compound & case & method & remark & O 1s binding energy shift without final-state effects, relative to the O average in the defect-free film [eV] & initial-state contribution to the O 1s binding energy shift, referenced to the same atom with no defect present [eV] \\
\hline
amorphous InGaZnO4 with a low mass density of 5.24 g cm⁻³ & O atom (bonded to 1 In and 2 Ga; 3.00 Å from the defect) at an O vacancy holding one H (charge -1; as H on metal; the missing O was bonded to 2 Ga and 1 Zn; nearest metals Ga at 1.4 Å, Ga at 1.4 Å, Zn at 1.9 Å, Ga at 3.8 Å and In at 3.8 Å) & r2SCAN & not checked against measurements; a learned potential made the glass; metals trap two of the electrons, and in HSE06 such forms are almost never as stable as charge +1; without the cell's charged background, about 0.2 eV higher per unit of positive charge; with the core hole its sign may differ & 0.17 & 0.05 \\